Computed values

According to HSE06, Sr2LaAlO5 (space group P21/c) has a calculated direct band gap of 5.76 eV, a calculated density of 5.28 g/cm^3 and an energy relative to competing phases of 14 meV atom⁻¹.
At the HSE06 level, Mg₉In₁₄GeS₃₂ (space group No. 160) shows a calculated E_gap with SO coupling of 0.94 eV.
At the r2SCAN level, HfW₄N₈ (space group No. 10) shows a calculated density of 12.54 g/cm^3, a cohesive energy Ec of 6.65 eV/atom and a DOS at EF of 0.005 per eV per atom.
At the r2SCAN level, Zr₃Pt₂CuInSn₂(001) (space group No. 44) (remark: may be polar) shows a surface energy γ of 1.84 J/m2.
According to r2SCAN, Mg₆Hf₉N₁₆(111) (space group No. 111) has a surface energy γ of 1.68 J/m2.
According to HSE06, Na₆MgCd₈Al₈P₁₆ (space group No. 1) has a calculated direct band gap of 2.12 eV.
According to r2SCAN, CsY2Zr2N5 (space group R-3m) has a ΔHf of -1.65 eV/atom.
At the r²SCAN+rVV10 level, CsHf₂Te₄ (space group No. 10) shows a ΔHf of -1.07 eV/atom.
According to r²SCAN+rVV10, Cs2ZrO3 (space group Cmce) has a ΔHf of -2.63 eV/atom.
At the r2SCAN level, Y₆Co₂Zn (space group No. 71) (remark: the magnetic order is undecided) shows a max. atomic moment of 1.21 μB, a spontaneous magnetization of 0.00 T, a modulus of the electron spin polarization P(EF) of 0.00 % and a magnetic energy difference ΔE = E_other − EFM (lowest-energy other order) of -2 meV per magnetic atom.
At the r2SCAN level, ErTmAu2 (space group Fm-3m) shows a phonon-limited resistivity at 300 K along the most conductive direction (r2SCAN) of 23.75 μΩ-cm, a resistivity anisotropy ρ_max/ρ_min (r2SCAN) of 1.00, a phonon-limited resistivity at 77 K from the Ziman formula (r2SCAN) of 5.63 μΩ-cm, a r2SCAN relative temperature coefficient of the electron-phonon resistivity, d(ln ρ)/dT, at 300 K of 0.337 % per K, a τ_Drude (300 K, r2SCAN) of 6.2 fs and a plasma energy ħω_p (r2SCAN) of 5.78 eV.
At the r²SCAN+rVV10 level, Mg₃TeSe₂ (space group No. 44) shows an incompressibility of 46 GPa.
At the r²SCAN+rVV10 level, cesium nitrate-II shows a net magnetization of 0.00 μB per atom.
At the r2SCAN level, Ni₂Cu₃Bi (space group No. 129) shows an incompressibility of 55 GPa.
According to r2SCAN, Zr21S8 (space group I4/m) has a ΔHf of -1.02 eV/atom.
According to r2SCAN, Fe₃Ni₄Zn (space group No. 123) has a calculated density of 8.54 g/cm^3, an energy relative to competing phases of 35 meV atom⁻¹, a cohesive energy Ec of 4.37 eV/atom and a DOS at EF of 0.49 per eV per atom.
At the r²SCAN+rVV10 level, La2BiN (space group P4/nmm) shows an atomic volume of 27.5 A^3/atom.
According to HSE06, ZrTaN₃ (space group No. 62) has a calculated direct band gap of 0.47 eV, a calculated E_gap with SO coupling of 0.49 eV, a calculated density of 9.84 g/cm^3 and an energy relative to competing phases of 57 meV atom⁻¹.
According to r2SCAN, La2Sc3RuSn2 (space group P4/mmm) has an incompressibility of 70 GPa.
At the r2SCAN level, CsGdRu₄Si₂As₂ (space group No. 123) shows a ΔHf of -0.74 eV/atom.
According to HSE06+TS (on r²SCAN+rVV10's structures), MgSnO₂(OH)₂ (space group No. 12) (scheme: MBD-FI, parts: layers) has a HSE06+TS exfoliation energy of 80.5 meV Å⁻².
According to RPBE, FeCoAlB(100) (space group No. 216) (slab: large) has a *COOH adsorption energy ΔE from RPBE of -1.59 eV, a *HCOO adsorption energy ΔE from RPBE of -1.91 eV and a DFT-RPBE adsorption energy of COOH relative to that of HCOO of 0.32 eV.
At the the study of doping limits (r²SCAN, against HSE06's band edges) level, La₂H₂TeF₂ (space group No. 166) shows a p-type doping limit above the VBM of 1.43 eV.
At the r2SCAN level, Hf₂TiO₆ (space group No. 14) shows a modulus of rigidity (G) of 84 GPa and a modulus of elasticity in tension of 216 GPa.